Simulation summary

Task: estimate the r2SCAN result for SrZrF6 (Fm-3m) (remark: doubtful).
Answer: CBM effective mass 3.52 m_0

Q: What does PBEsol give for ZnInAsSe (R3m)?
A: The c$_{44}$ is 22.76 GPa, the ν$_{VRH}$ is 0.303, the polycrystalline P-wave velocity is 4.117 km/s, the v$_{t}$ (polycrystal) is 2.187 km/s and the elastic Debye temperature θ$_{D}$ is 247.3 K.

Q: What does PET-MAD-S 1.6 (machine-learned potential) give for La$_{2}$Zr$_{3}$Zn$_{2}$ (R3m)?
A: The E$_{form}$ is -0.10 eV/atom.

Q: What does MACE-MPA-0+D3(BJ) (machine-learned potential) give for Cd$_{2}$Hg$_{2}$SeS$_{3}$ (C2)?
A: The E$_{form}$ is -0.43 eV/atom.

Q: What does r2SCAN give for LiMgH3 (R3c) (remark: without LO-TO splitting)?
A: The maximum zone-center phonon frequency (no LO-TO splitting) is 1430 cm⁻¹.

Task: estimate the r2SCAN result for ordered Sr$_{0.75}$Ca$_{0.25}$Se (Cmmm).
Answer: volume per atom 29.7 Å³/atom

Q: What does HSE06 give for Pd$_{2}$AgZn (Fm$\bar{3}$m) (remark: without LO-TO splitting)?
A: The maximum zone-center phonon frequency (no LO-TO splitting) is 192 cm⁻¹.

Q: What does LDA give for Sr$_{2}$CdI$_{6}$ (P$\bar{3}$1m)?
A: The harmonic average of the effective mass of holes over crystal directions is 0.603 m_0, the shear modulus (VRH average) is 6.21 GPa, the Young's modulus (Voigt–Reuss–Hill average) is 16.26 GPa, the c$_{11}$ is 29.51 GPa, the c$_{12}$ is 10.10 GPa and the c$_{13}$ is 8.33 GPa.

Task: estimate the PBEsol result for LaCu$_{2}$Al$_{3}$ (P6/mmm).
Answer: softest optical mode frequency at q = 0 (negative if unstable) 112.4 cm⁻¹, e-ph resistivity at room temperature (I ∥ ab) 17.83 micro-ohm cm, phonon-limited resistivity along the c axis at room temperature 17.78 micro-ohm cm, λ 0.293 and electron mean free path at room temperature 10.33 nm

Task: estimate the PBEsol result for Ba$_{3}$SeTe$_{2}$ (Immm).
Answer: E$_{form}$ -1.87 eV/atom

Task: estimate the r2SCAN result for RuRhPtAl$_{3}$ (Amm2) (+3% biaxial strain in the (001) plane).
Answer: calculated bandgap energy 0.00 eV

Q: What does LAK give for CsCuCl$_{2}$ (P4/nmm) (remark: doubtful)?
A: The harmonic average of the effective mass of holes over crystal directions is 2.937 m_0.